Simulation summary

Task: estimate the r2SCAN+U+rVV10 result for RbTiSn2Cl8 (P-1).
Answer: electron DOS effective mass 10 m_0, effective conduction band density of states (300 K) 8.1e+20 cm^-3, gap to the next-higher conduction band in the same spin channel 0.02 eV, energy offset to the CBM of the other spin channel 0.45 eV, hole effective mass mh* 3.5 m_0 and effective hole mass for density of states calculations 3.4 m_0